First-principles data

Crystal	System	Theory	Remark	Result
the reaction Hf(NH3)Cl3* → Hf(NH2)Cl3* + H* on Hf/N-terminated HfN(100)	-	rev-vdW-DF2	the barrier may be too low, as DFT didn't follow the whole path	d$_{TS}$(N-H), breaking bond 1.28 Å; absolute value of the transition-state imaginary frequency, frozen slab 1121 cm^-1; transition-state net Bader charge of the adsorbate -0.76 e; ΔE$_{ZPE}$‡ for the forward reaction -0.15 eV
clean ZrN(100) surface	ordered monolayer of the phosphonic acid C8H19O3P (R-PO(OH)2 → RPO3H* + ½ H2, R = octyl), 3.82 molecules/nm², 2 per cell	rev-vdW-DF2	-	n(gauche) for the tail bonds 0 per cell; average number of bonds to the surface 2 per molecule; average length of the bonds between the molecule's oxygen and surface zirconium 2.21 Å
reaction [CH$_3$][N]1[Si]2[N]([CH$_3$])[C]12[CH$_3$]* → cyclo[C(CH$_3$)N(CH$_3$)SiN(CH$_3$)]* on Ni(111)	-	RPBE//rev-vdW-DF2	an earlier saddle may be higher; further bonds break past the saddle	activation energy (E$_a$) relative to the adsorbed reactant state 1.85 eV
the gas-phase ligand exchange SiH(CH3)3 + Si(CH3)3(N(CH3)2) → SiH(CH3)2(N(CH3)2) + Si(CH3)4	-	transition-state theory with Eckart tunneling on PW6B95-D3(BJ)//ωB97X-D3(BJ)	not checked against measurements	log₁₀ of the second-order rate constant (cm³ molecule⁻¹ s⁻¹) in the infinite-pressure limit at 100 °C -48.8; log₁₀ of the second-order rate constant (cm³ molecule⁻¹ s⁻¹) in the infinite-pressure limit at 200 °C -42.2; log₁₀ of the second-order rate constant (cm³ molecule⁻¹ s⁻¹) in the infinite-pressure limit at 300 °C -37.8; log₁₀ of the second-order rate constant (cm³ molecule⁻¹ s⁻¹) in the infinite-pressure limit at 400 °C -34.8
amorphous In-Zn-O with In:Zn = 1:5	Zn atom (bonded to 4 O; 2.37 Å from the defect) at interstitial H (charge +1; as a hydroxyl; nearest metals Zn at 2.2 Å, Zn at 2.4 Å, Zn at 2.4 Å, Zn at 2.7 Å and In at 2.7 Å)	HSE06 on r2SCAN geometries	such values missed their lab check; a learned potential made the glass; includes a lasting rearrangement of the glass	⁶⁷Zn C_Q 16.6 MHz
product-side complex on the gas-phase ligand-exchange pathway from GaH$_2$(CH$_3$) + AlH$_3$ to GaH$_3$ + AlH$_2$(CH$_3$)	calculated as a singlet	ωB97X-D3(BJ)	-	S − S(separated reactants) at 298 K and 1 bar -148.5 J/(mol K); additional inter-reactant Ga–Al bond distance 2.57 Å; Mayer bond order of the additional Ga–Al bond between the two reactants 0.38; additional inter-reactant Ga–H bond distance 1.73 Å; Mayer bond order of the additional Ga–H bond between the two reactants 0.49; additional inter-reactant H–Al bond distance 1.76 Å
MgO (magnesium oxide)	defect pair of a Na substitutional on Mg and a Mg-site vacancy, charge 0, spin 3/2, about Cs symmetry, nucleus: O with 4 Mg at 2.02 to 2.17 Å and 1 Na at 2.25 Å, with the most spin, mean of 2 alike	HSE06 hybrid DFT	-	Fermi contact hyperfine coupling a$_{iso}$ of ¹⁷O -13.7 MHz; ¹⁷O dipolar hyperfine coupling T (A∥ = a$_{iso}$ + 2T) -39.3 MHz; eQV_zz/h at the ¹⁷O nucleus -15.3 MHz; η$_{EFG}$ 0.08; N↑ − N↓ in the atom's Voronoi cell 0.804 electrons; s contribution to the site's PAW-sphere spin magnetisation 0.011 electrons
the reaction Ir(C2H4)(Cp)* → Ir(C2H4)* + (Cp)* on Ir(111)	-	harmonic transition-state theory on optB88-vdW//rev-vdW-DF2	the same calculation in rev-vdW-DF2 missed its lab check on barriers	300 °C reverse rate constant per site at unit coverages, log10(k/s⁻¹) 6.3